formula	case	method	remark	energy of reaction per attached molecule starting from the unfunctionalised substrate and the gas (negative if downhill) [eV]	bare-substrate work function [eV]
clean rhodium (111) surface	ordered monolayer of the carboxylic acid C3H6O2 (R-COOH → RCOO* + ½ H2, R = ethyl), coverage 4.02 molecules nm⁻², 1 per surface cell	r2SCAN+rVV10 on rev-vdW-DF2 geometries	not checked against measurements	-1.20	5.24